Calculated properties

PtAu<sub>4</sub> (space group Im-3m, No. 229); DFT-r2SCAN (remark: doubtful); density of states within about 0.2 eV of the Fermi level 0.422 states/eV per atom
half-Heusler MgAuSn (space group F-43m); DFT-PBEsol; density of states within about 0.2 eV of the Fermi level 0.338 states/eV per atom; mean Fermi velocity 10.21 10⁵ m/s; shear modulus (Hill average) 31.02 GPa; Young's modulus (Hill average) 81.79 GPa; elastic constant C11 109.4 GPa; elastic constant C12 57.85 GPa
Ga<sub>2</sub>TeS (space group P4/mmm, No. 123); DFT (LDA); density of states within about 0.2 eV of the Fermi level 0.323 states/eV per atom; mean Fermi velocity 9.336 10⁵ m/s
ScTaC<sub>2</sub> (space group R-3m, No. 166); DFT-PBEsol; density of states within about 0.2 eV of the Fermi level 0.147 states/eV per atom; shear modulus (Hill average) 183.1 GPa; Young's modulus (Hill average) 440.8 GPa; elastic constant C11 499.3 GPa; elastic constant C12 121.8 GPa; elastic constant C13 133.1 GPa